Calculated properties

Formula  Case  Functional  Remark  Nuclear quadrupole coupling constant C_Q of ¹⁷O [MHz]  Asymmetry parameter of the nuclear quadrupole interaction
amorphous-phase InGaZnO4  O atom (bonded to 1 In, 1 Ga and 1 Zn; to 1 In, 1 Ga and 2 Zn without the defect; 2.68 Å from the defect) at an O vacancy (charge +2; the missing O was bonded to 3 In and 1 Ga; nearest metals Ga at 2.1 Å, In at 2.3 Å, In at 2.4 Å, In at 2.5 Å and Zn at 3.1 Å)  DFT (r2SCAN)  such values missed their lab check; a learned potential made the glass; includes a lasting rearrangement of the glass  5.55  0.77